PBEsol on r2SCAN+rVV10 geometries run on unsupported 6-cation-layer Hf₀.₅Zr₀.₅O₂ (001) slab cleaved from the antipolar Pbca phase, Miller indices referred to a 10.0 × 5.2 × 5.1 Å cell, alternating Hf and Zr planes, 2 HF adsorbed per 53 Å² cell on each surface (remark: not checked against measurements; sensitive to the arrangement of H) finished: magnitude of the difference between its faces' vacuum levels = 0.00 eV
LDA on r2SCAN+rVV10 geometries run on a free-standing (101) film of 8 cation layers cut from non-polar orthorhombic (Pbcn) HfO2, indexed on a 4.9 × 5.7 × 5.2 Å cell, with 2 H2O taken up on each face per 41 Å² cell (remark: not checked against measurements; sensitive to the arrangement of H) finished: magnitude of the difference between its faces' vacuum levels = 0.00 eV
PBEsol on r2SCAN+rVV10 geometries run on a free-standing (001) film of 10 cation layers cut from rutile (P42/mnm) GeO2, 2×2 cell, with 4 HF taken up on each face per 78 Å² cell (remark: not checked against measurements; sensitive to the arrangement of H) finished: magnitude of the difference between its faces' vacuum levels = 0.00 eV